Calculated properties

compound	symmetry	system	functional	remark	result
cubic TiMnCo4	No. 216	under biaxial strain of -1.5% in the (001) plane	DFT (r2SCAN)	doubtful	average DOS within approximately ±0.2 eV of the Fermi level 0.821 states/eV per atom; degree of spin polarisation around E_F -54.06 %; largest on-site spin moment 3.492 Bohr magnetons
monoclinic TaPt2S4Te2	No. 12	under biaxial strain of +3% in the (001) plane	hybrid DFT (HSE06)	doubtful: the run may have ended in a false, metastable or unconverged electronic or spin state	average DOS within approximately ±0.2 eV of the Fermi level 0.280 states/eV per atom